DFT-r2SCAN run on NiCoLaAs2 [I-4m2], (100) surface plane, 6.1 Å thick film finished: net spin moment = 0.27 Bohr magnetons per atom
DFT-HSE06 run on Zn2AgSc4Mg [R-3m], (11-20) surface plane, 7.2 Å thick film (remark: doubtful: it includes the strain energy of another functional's geometry) finished: surface energy = 1.33 J/m2
rev-vdW-DF2 run on ZnCo2Sc2 [Immm] (remark: doubtful: it includes the strain energy of another functional's geometry) finished: ΔEf = -0.39 eV atom⁻¹
SevenNet-l3i5 (machine-learned potential) run on Cs2SnCl2I2 [I4/mmm] finished: ΔEf = -1.46 eV atom⁻¹